We ran r²SCAN on ZnNi3La2Si4 [P-4m2] and found that its ω_p,mid/ω_p,max (principal values) is 1, its solar absorptivity of a planar surface is 46 %, its T_vis (daylight, 10 nm thick film) is 32 %, its plasmonic FOM (−Re ε/Im ε) at 633 nm is 0.00, its 633 nm reflectivity is 46 % and its ΔR between polarizations at 633 nm is 7 points. When Au3CsTe3 [Pm-3n] is calculated with r²SCAN, the ω_p,mid/ω_p,max (principal values) is 1, the solar absorptivity of a planar surface is 65 %, the T_vis (daylight, 10 nm thick film) is 71 %, the plasmonic FOM (−Re ε/Im ε) at 633 nm is 0.21, the 633 nm reflectivity is 40 % and the ΔR between polarizations at 633 nm is 0 points.